Crystal & Space group & Case & Functional & Remark & Result \\
\hline
O vacancy with added F near the interface of HfO2/SiO2 on Si0.75Ge0.25(001) strained to Si & - & a-SiO₂ region, distance d = 0.1 Å from interface 1, SiO₂ on the top Si₀.₇₅Ge₀.₂₅(001) face & HSE06 & one site in one model; a metastable level; this method missed its lab check & (+1/0) charge transition level above the VBM of Si₀.₇₅Ge₀.₂₅ 0.71 eV; (0/-1) charge transition level above the VBM of Si₀.₇₅Ge₀.₂₅ 0.34 eV \\
a-In-Ga-O (cation ratio In:Ga = 3:1) & - & O atom (bonded to 3 In at 2.05 to 2.13 Å), defect-free quenched configuration #3 & LAK on r2SCAN geometries & such values missed their lab check; a learned potential made the glass & electric quadrupole coupling constant C_Q of the O-17 nucleus 5.09 MHz \\
C interstitial in the (113) twin boundary of TiSi₂ with the C54 structure & - & one solute per 0.72 nm² of boundary, lattice parameters ordered a < b < c & PBEsol & not checked against measurements; the fracture surfaces are metastable & Rice-Wang change in cleavage work per impurity atom (negative when embrittling), impurity at its minimum-energy site on either cleaved surface -0.28 eV \\
gas-phase dissociation HfCl3(OiPr) → HfCl2(OiPr) + Cl & - & - & B2GP-PLYP-D3(BJ)//ωB97X-D3(BJ) & not checked against measurements & bond dissociation energy (BDE) at 0 K 5.34 eV \\
amorphous In-Ga-Zn oxide (In:Ga:Zn = 2:1:1) & - & In atom (bonded to 6 O; 2.65 Å from the defect) at an O vacancy (charge +2; the missing O was bonded to 2 In and 2 Zn; nearest metals Zn at 2.2 Å, Zn at 2.4 Å, In at 2.5 Å, In at 2.7 Å and Ga at 2.9 Å) & LAK on r2SCAN geometries & such values missed their lab check, which had only other elements; a learned potential made the glass; includes a lasting rearrangement of the glass & ¹¹⁵In NMR quadrupolar coupling parameter C_Q 323 MHz \\
rutile TiO2 with 1 La for Ti and 1 interstitial H in 16 formula units & - & lowest arrangement found, stress-free, space group P1, the ideal rutile cell's axes a ≤ b & LDA & not checked against measurements; the rutile cell is partly reconstructed; the rutile cell can't hold a distortion that may lower it; the cell is polar, so this may be a frozen ferroelectric's response; undoped rutile TiO2 comes out much too soft; includes local shifts around the defects & ionic polarisation (point-charge model, formal valences) 10.0 μC/cm2 \\
reaction Ni(tmeda)Cl* → Ni(tmeda)* + Cl* on Ni-terminated δ-Ni2Si(100) (axes b < a < c) & - & tmeda: tetramethylethylenediamine & optB88-vdW//rev-vdW-DF2 & this method puts whole depositions too far uphill & ΔrE for separately adsorbed species -0.50 eV \\
ZnO (P63mc) with Mo on 2.78% of the Zn sites (1.2×10²¹ cm⁻³) & - & periodic array of neutral dopants, at the undoped r2SCAN lattice, site symmetry 3m, no spin-orbit coupling & r2SCAN & not checked against measurements & mean energy of the lowest minority-spin Mo d level in the conduction band (above the valence band edge) 3.17 eV; bottom of the lowest minority-spin Mo d level in the conduction band (above the valence band edge) 3.13 eV; top of the lowest minority-spin Mo d level in the conduction band (above the valence band edge) 3.21 eV; filling of the lowest minority-spin Mo d level in the conduction band 0.0 %; share on Mo of the lowest minority-spin Mo d level in the conduction band 67 % \\
an isolated pair of neutral Si and Bi atoms & - & lowest electronic state found, relative to the separate atoms & scalar-relativistic CCSD(T) & not checked against measurements; lacks spin-orbit coupling, which matters here & interatomic potential at 1 Å 146.0 eV; interatomic potential at 1.1 Å 95.21 eV; interatomic potential at 1.2 Å 63.16 eV; interatomic potential at 1.3 Å 42.13 eV; interatomic potential at 1.4 Å 27.86 eV; interatomic potential at 1.5 Å 17.97 eV \\
corundum (Al₂O₃) & - & C replacing Al next to a vacant Al site, charge +3, spin 5/2, about C1 symmetry, nucleus: O with 3 Al at 1.86 to 1.94 Å, 4.12 Å from the atom with the most spin, mean of 2 alike & r2SCAN on HSE06 geometries & - & ¹⁷O quadrupolar coupling constant CQ -11.1 MHz; spin-up minus spin-down electron count in the atom's Voronoi cell 0.686 electrons \\
clean copper (100) surface & - & ordered monolayer of the carboxylic acid C5H10O2 (R-COOH → RCOO* + ½ H2, R = butyl), molecules packed at 3.94 per nm², 1 to a cell & rev-vdW-DF2 & - & N_gauche in the tails 0 per cell; mean number of surface anchoring bonds 3 per molecule; mean d(O_mol–Cu_surf) 2.07 angstrom \\
a-HfO₂ (6.7 OH/nm²) & - & reaction O-H* + HfCp(NMe2)3 → O-Hf(C5H5)(NMe2)2* + HNMe2 (HfCp(NMe2)3 = (cyclopentadienyl)tris(dimethylamido)hafnium) at a full inhibitor layer of butyl(dimethylamino)dimethylsilane (bound by SiMe2(nBu)(NMe2) + H* → SiC6H15* + C2H7N; 2.5 per nm²), less one molecule per cell,, supercell area 1.19 nm², p_gas = 10 Pa & transition-state theory on HSE06-D3(BJ)//r2SCAN+rVV10 & not checked against measurements; one patch of a glass that a learned potential made; with estimated vibrations & log10(net TOF / s⁻¹) at 150 °C, without competing reactions -6.5; log10(net TOF / s⁻¹) at 250 °C, without competing reactions -6.4; log10(net TOF / s⁻¹) at 350 °C, without competing reactions -6.3 \\
amorphous InGaZnO₄ & - & Ga atom (neighbours O at 1.85, 1.85 and 1.87 Å; H at 1.59 Å; nearest metal Ga at 3.03 Å; 1.59 Å from the defect) at an O vacancy holding two H (charge 0; as two H on metals; the missing O was bonded to 1 In and 2 Ga; nearest metals Ga at 2.0 Å, Ga at 2.0 Å, In at 2.4 Å, Zn at 2.9 Å and Zn at 3.0 Å) & r2SCAN & such values missed their lab check; a learned potential made the glass & C_Q (e²qQ/h) of ⁷¹Ga -9.4 MHz; quadrupole asymmetry parameter η 0.29 \\
undercoordinated In with one dangling bond, two bonds to P and one to O near the interface of Al₂O₃-capped, In-terminated InP(001) & - & 0.5 Å into the InP from interface 1, the upper cation-terminated (001) face of InP against Al2O3, total charge +1, reaction: In-H + H on an anion → bare In + H2 & HSE06 & one path at one site in one model; an end point may not be fully relaxed; not checked against measurements & reaction energy (negative = exothermic) 0.27 eV \\
amorphous In-Ga-Zn oxide (In:Ga:Zn = 4:2:3) & - & O atom (bonded to 1 In, 1 Ga and 2 Zn; 3.26 Å from the defect) at interstitial H (charge +1; as a hydroxyl; nearest metals Ga at 2.4 Å, In at 2.7 Å, Ga at 2.8 Å, In at 2.8 Å and In at 2.8 Å) & HSE06 on r2SCAN geometries & such values missed their lab check; a learned potential made the glass & electric quadrupole coupling constant C_Q of the O-17 nucleus -2.25 MHz \\
methylated a-SiO₂ (SiOCH model) with 2.8 Si-CH₃ and 1.4 OH per nm² & - & reaction hexyne → C6H10(CH3)* (in which the surface's Si-C bond parts, with what it took from the surface in brackets; hexyne = 3-hexyne), 1.45 nm² of surface per supercell & ωB97M-V//r2SCAN+rVV10 & not checked against measurements; one patch of a glass that a learned potential made; the slab may have a lower form & E(adsorbed products) − E(separated reactants) -0.55 eV \\
HfO₂ on Si(110) with an interfacial SiO₂ layer & - & mean line of the regular O atoms inside the amorphous HfO2 in a stack & HSE06 ΔSCF & one small model of the interface; includes this model's interface dipole & O 1s binding energy shift with respect to the average peak position within the amorphous SiO₂ on the upper surface of the channel -1.73 eV \\
thermally activated atomic layer deposition of IrSi on the Si termination of IrSi(011) (unit cell with b < a < c) by alternating exposure to [Ir(Me-amd)(CO)₂] and then SiH₃CH₃ & - & doses: 10 Pa for 2 s then 100 Pa for 10 s, with 5 s purges, Me-amd: N,N'-dimethylacetamidinate & a mean-field microkinetic model on r2SCAN+rVV10//rev-vdW-DF2 (worse than guessing on published processes) & this model missed its lab check; growth from the precursor alone may be false; the precursor already loosens a ligand as it lands; the model has no sink for the precursor's carbon, so any that stays limits growth; no growth of IrSi, with solid C favoured; that may be false, as this functional puts deposition too far uphill & net GPC (Ir, 100 °C) 0.00 atoms/nm²; net GPC (Si, 100 °C) 0.00 atoms/nm²; net GPC (Ir, 200 °C) 0.00 atoms/nm²; net GPC (Si, 200 °C) 0.00 atoms/nm² \\
POF3 adsorbed on Mo(110) & - & - & r2SCAN+rVV10//rev-vdW-DF2 & the same calculation in rev-vdW-DF2 missed its lab check & E_ads (negative if bound) -1.90 eV; energy of formation from H₂O(g), PH₃(g), HF(g) and H₂(g) -3.94 eV \\
single gas-phase pair of neutral N and Sb atoms & - & lowest state found, V(r)/(Z_1Z_2e²/4πε_0r) & scalar-relativistic r2SCAN & not checked against measurements & screening function Φ(R = 0.15 Å) 0.339; screening function Φ(R = 0.2 Å) 0.263; screening function Φ(R = 0.25 Å) 0.204; screening function Φ(R = 0.3 Å) 0.160; screening function Φ(R = 0.35 Å) 0.130; screening function Φ(R = 0.4 Å) 0.107 \\
gas-phase reaction [ZnEtCl]2 → 2 ZnEtCl & - & - & a collision-limit estimate on PBE0-D3(BJ) & not checked against measurements & log10 k∞ (s⁻¹), upper bound, 200 °C 10.3; log10 k∞ (s⁻¹), upper bound, 300 °C 11.7; log10 k∞ (s⁻¹), upper bound, 400 °C 12.7 \\
clean TiN(100) & - & reaction Mo(PhEt)2 → C16H19Mo* + H* (by C-H scission, on the surface's metal atoms; Mo(PhEt)2 = bis(ethylbenzene)molybdenum) at a full inhibitor layer of butanethiol (bound by BuSH → C4H9S* + ½ H2; 5.6 per nm²), less one molecule per cell,, 1.78 nm² of surface per supercell & r2SCAN+rVV10 & not checked against measurements; a structure isn't fully relaxed; from a constrained structure, not a true saddle; the reference layer relaxed to a lower form & ETS relative to the separated reactants 2.84 eV; ETS(inhibited) − ETS(uninhibited), each at its best site 2.90 eV \\
W(CO)₆ adsorbed on OH-terminated 4H-SiC(0001), with one OH on each top Si atom & - & intact molecule, surface coverage 1.02 nm^-2 & HSE06-D3//r2SCAN+rVV10 & not checked against measurements; an idealized termination & adsorption energy E_ads (negative = exothermic) -0.46 eV \\
amorphous indium gallium zinc oxide with an atomic ratio of In:Ga:Zn = 1:3:6 & - & O vacancy (charge +1; the missing O was bonded to 1 Ga and 3 Zn; nearest metals Ga at 1.8 Å, Zn at 1.9 Å, Zn at 2.1 Å, Zn at 2.6 Å and Ga at 3.1 Å) & HSE06 & not checked against measurements; a learned potential made the glass & relative energy referenced to the average of the two adjacent charge states (if positive, not stable at any Fermi level) 0.75 eV \\
hydroxylated (1̄11) face of monoclinic-phase ZrO₂ bearing 4.5 bridging OH groups per square nanometer & - & C atom (in C6H6N; bonded to H and 2 C; one of 4 alike) of the adsorbed product of the step OH* + aniline → NHPh* + H2O, at a coverage of 0.75/nm² & HSE06 ΔSCF on r2SCAN+rVV10 geometries & not checked against measurements; the product may have lower forms & core-level C 1s binding-energy shift (relative to C bonded to H and 2 C in gaseous aniline, 1.39 and 1.40 Å from its heavy neighbours) -1.09 eV \\
a-In-Ga-O (cation ratio In:Ga = 1:2) & - & O atom (bonded to 2 In and 1 Ga; 3.69 Å from the defect) at interstitial H (charge -1; as H on metal; nearest metals Ga at 1.5 Å, Ga at 2.2 Å, Ga at 2.8 Å, Ga at 3.1 Å and Ga at 3.7 Å) & LAK on r2SCAN geometries & such values missed their lab check; a learned potential made the glass; usually not the lowest form at this charge; includes a lasting rearrangement of the glass & electric quadrupole coupling constant C_Q of the O-17 nucleus 4.12 MHz \\
orthorhombic RhSi & Pnma & Si-rich by 0.2 at.% & r2SCAN + transition-state theory with r2SCAN vibrations & this method missed its lab check on diffusion in compounds; a lower path may exist & activation energy for net-transport (non-tracer) diffusion of whole formula units along the b axis at 300 °C 2.84 eV; lg(D∥b/(cm²/s)) for net, non-tracer transport of complete formula units, T = 100 °C -42.5; lg(D∥b/(cm²/s)) for net, non-tracer transport of complete formula units, T = 300 °C -29.1; lg(D∥b/(cm²/s)) for net, non-tracer transport of complete formula units, T = 400 °C -25.4; pre-exponential factor of the net-transport (non-tracer) diffusion coefficient of whole formula units along the b axis 7e-05 cm²/s; activation volume of the effective mass-transport diffusion coefficient of complete formula units, non-tracer, ∥ b 1.11 atomic volumes \\
amorphous indium gallium zinc oxide with an atomic ratio of In:Ga:Zn = 1:1:2 & - & O atom (neighbours Zn at 1.87 Å (which has 4 O), In at 2.12 Å (5 O), In at 2.15 Å (6 O), Zn at 2.23 Å (5 O); 2.39 Å from the defect) at interstitial H (charge 0; as H on metal; nearest metals Zn at 1.8 Å, Ga at 2.7 Å, Zn at 2.9 Å, In at 2.9 Å and In at 3.2 Å) & LAK on r2SCAN geometries & a learned potential made the glass; the structure isn't a minimum in HSE06; this form is never the stable one in HSE06 & site-projected s spin magnetisation (PAW sphere) 0.006 electrons; p-orbital spin population in the atom's PAW sphere 0.071 electrons \\
amorphous In-Ga-Zn oxide (In:Ga:Zn = 4:1:1) & - & In atom (neighbours O at 2.10, 2.11, 2.13 and 2.31 Å; H at 1.82 and 2.29 Å; nearest metal In at 3.17 Å; 1.82 Å from the defect) at an O vacancy holding two H (charge 0; as two H on metals; the missing O was bonded to 3 In and 1 Zn; nearest metals In at 2.1 Å, In at 2.1 Å, In at 2.1 Å, In at 3.3 Å and In at 3.8 Å) & r2SCAN ΔSCF & not checked against measurements; a learned potential made the glass; includes a lasting rearrangement of the glass & indium 3d core-level binding energy minus its mean value in the film without defects -0.03 eV \\
orthorhombic Rh₂Si (101) surface & Pnma & outer planes as cut: Rh/Rh/Si/Si at depths of 0.0/0.2/0.5/1.5 Å, axes: 5.5 × 3.9 × 7.4 Å & r2SCAN+rVV10//rev-vdW-DF2 & not checked against measurements & E_surf 2.80 J/m2 \\
B3 AlAs & - & Ge replacing Al, defects of charge +1 at 1×10²⁰ cm⁻³, 300 K, single-mode relaxation time approximation, no scattering by free electrons or holes & HSE06 (partly with r2SCAN force constants) + T-matrix and Boltzmann transport & the same calculation in r2SCAN missed its lab check on dopants that give free carriers; the defect's scattering is probably a little low & frequency below which phonons contribute 50% of κL 2.1 THz; phonon mean-free-path threshold below which 50% of heat conduction occurs 250 nm \\
the reaction TaI2* → TaI* + I* on Si-terminated TaSi2(10-12) & - & - & harmonic transition-state theory on r2SCAN+rVV10//rev-vdW-DF2 & the same calculation in rev-vdW-DF2 missed its lab check on barriers; the surface itself rearranges & decadic logarithm of the forward rate coefficient in s⁻¹ at 200 °C 10.6; decadic logarithm of the forward rate coefficient in s⁻¹ at 300 °C 11.0; decadic logarithm of the forward rate coefficient in s⁻¹ at 400 °C 11.2; log₁₀(k_−1/s⁻¹), reverse step, per site with θ = 1 for each reacting adsorbate, T = 300 °C 9.6 \\